Computed values

Q: What does VASP (PBEsol) give for Cu2O, doped with 10^15.1 cm⁻³ K, grown at 880 °C with anion share 0?
A: The acceptor level measured from the valence-band edge is 0.145 eV.